## P-4m2 HgCdTe2(100) [zincblende (110)] on Cmc21 BaMgF4(010)
r2SCAN+rVV10 with HSE06 band edges results
VBO (HgCdTe2 relative to BaMgF4): 5.07 eV
CBO (HgCdTe2 relative to BaMgF4): -3.97 eV

## WC (11-20) (P-6m2)/ZrTe (10-11) (P-6m2)
r2SCAN+rVV10 results
shortest distance across the interface: 2.11 angstrom

## film of MgBr2 (0001) (P-3m1) on KBiS2 (10-14) (R-3m)
r2SCAN+rVV10 with HSE06 band edges results
VBO (MgBr2 relative to KBiS2): -2.77 eV
CBO (MgBr2 relative to KBiS2): 1.00 eV

## film of BeO (10-10) (P63mc) on SrBr2 (100) (P4/n)
r2SCAN+rVV10 with HSE06 band edges results
VBO (BeO relative to SrBr2): -1.94 eV
CBO (BeO relative to SrBr2): 2.15 eV

## ZnO (11-20) (P63mc) with a Sc5Si3 (10-10) (P63/mcm) overlayer
r2SCAN+rVV10 with HSE06 band edges results
remark: this method failed a lab check: a barrier's change between two metals on one substrate
Schottky barrier height for electrons: -0.0617 eV
Schottky barrier height for holes: 2.58 eV

## SrHg (110) (Pm-3m)/Sn2S3 (101) (Pnma)
r2SCAN+rVV10 results
shortest distance across the interface: 2.77 angstrom
interface dipole: -1.40 eV

## TiS2 contact to monolayer α-In2Se3 (tetrahedral In down)
r2SCAN+rVV10 with HSE06 band edges results
remark: this method failed a lab check: a barrier's change between two contacts, against spectra
Schottky barrier height for electrons: 1.32 eV
Schottky barrier height for holes: 0.221 eV

## film of KI (110) (Fm-3m) on PbS (100) (Fm-3m)
r2SCAN+rVV10 with HSE06 band edges results
VBO (KI relative to PbS): -1.96 eV
CBO (KI relative to PbS): 2.31 eV